* Ba3CeScS6 (R-3c): r2SCAN+rVV10 volume 27 Å³/atom
* HgAlTeBr (P3m1): r2SCAN+rVV10 volume 34 Å³/atom
* CrMn2Co3 (Cmmm): r2SCAN volume 12 Å³/atom
* BaMn₂Si₂O₇ (C2/c): r2SCAN+U volume 14 Å³/atom
* Hf3Se4 (P63/m): r2SCAN volume 24 Å³/atom
* CaYPd₅Si₂ (P4/mmm): r2SCAN volume 17 Å³/atom
* Mg2Pt9Cu (P4/mmm): r2SCAN volume 15 Å³/atom
* AcCmZr₂O₇ (Imma): r2SCAN volume 14 Å³/atom
* Sc₂CrAl₃ (P6₃/mmc): r2SCAN volume 18 Å³/atom
* Fr2Tl3Pb (C2/c): r2SCAN volume 46 Å³/atom
* La₃MgIn (C2/m): r2SCAN volume 33 Å³/atom
* Nb4C2BiAs (P-6m2): r2SCAN volume 16 Å³/atom